Calculated properties

SrBi2O6 (P-31m), Zn_Bi, 1 in 6 | vdW-DF-cx | net spin moment of the cell 3 μB | largest spin moment on one atom 0.403 μB
h-ditungsten trinitride, O_N (3-fold site), 1 in 24 | r²SCAN | density of states within about 0.4 eV of the Fermi level 0.328 states/eV per atom